First-principles data

formula & system & functional & remark & free-surface segregation energy (interstitial, bulk NiSi2 reference, solute on the TiN fracture face, negative = binding) [eV] \\
\hline
interstitial C at the coincidence interface of Si-terminated NiSi2(111) with Ti-terminated TiN(111) & one solute atom per 0.88 nm², matched at 7:12 surface cells, rotated by 10.9°, TiN strained by -2.8% and -2.8% & DFT (r2SCAN) & not checked against measurements; an idealized interface, with no sites tried inside the TiN; the conductor would break within itself first & -3.37 \\